Calculated properties

* Hg$_{3}$S$_{2}$Se (P$\bar{4}$m2): SCAN (remark: doubtful: it includes the strain energy of another functional's geometry) ΔH$_{f}$ -0.22 eV atom⁻¹